DFT results

Compound	Symmetry	Case	Theory	Remark	Result
RbLiZnTeS	C222₁	-	DFT-PBEsol	doubtful: it relaxed to a cell whose proportions differ from the given one's by over 8%	ΔEf -0.97 eV atom⁻¹
CaZnGe	P-6m2	-	MACE-MPA-0 (machine-learned potential)	-	elastic stiffness coefficient c44 30.22 GPa; Poisson's ratio (Hill) 0.231; longitudinal wave velocity of the polycrystalline aggregate 4.429 km s⁻¹; aggregate shear-wave velocity VS 2.621 km s⁻¹; Debye characteristic temperature from elastic data 307.6 K
MgAg₂SiTe₂S₂	C2	-	mTASK	doubtful	direction-averaged hole mass mh (harmonic mean) 1.154 m_e
LaZnSi	I4₁md	-	DFT (r2SCAN)	-	average DOS within approximately ±0.4 eV of the Fermi level 0.587 states/eV per atom
Ta₄CoSi	I422	(100) surface plane, 9.2 Å thick	hybrid DFT (HSE06)	-	average DOS within approximately ±0.2 eV of the Fermi level 0.524 states/eV per atom
HfNb₂V₃N₆	P3m1	-	HSE12	-	average DOS within approximately ±0.4 eV of the Fermi level 0.172 states/eV per atom
MnIn₂GeO₆	R3	neutral In-on-Mn antisite, supercell size: 40 atoms	DFT (r2SCAN)	-	mean radial shift ⟨Δr⟩ of the defect's first neighbours (negative if inward) -0.002 Å; largest displacement magnitude among host-lattice atoms 0.110 Å
Sr₃In₄Ge₂	C2/m	(010) surface plane, 4.6 Å thick	BEEF-vdW	-	average DOS within approximately ±0.2 eV of the Fermi level 0.852 states/eV per atom
NaLa₂TlS₄	P2/m	-	DFT-PBEsol	-	polycrystalline shear modulus in the Voigt-Reuss-Hill approximation 22.30 GPa; modulus of elasticity (Hill average) 57.15 GPa; Poisson's ratio (Hill) 0.281; longitudinal wave velocity of the polycrystalline aggregate 3.865 km s⁻¹; aggregate shear-wave velocity VS 2.132 km s⁻¹; Debye characteristic temperature from elastic data 236.3 K
Ta₅NbW	Cm	-	PET-OMAD-S (machine-learned potential)	-	mean atomic volume 17.3 A^3/atom
CoPd₂PtSe₆	R-3	-	vdW-DF-C09	-	mean atomic volume 19.1 A^3/atom
Rb₂Pd₃S₄	Fddd	(010) surface plane, 8.0 Å thick	hybrid DFT (HSE06)	-	calculated band gap 0.00 eV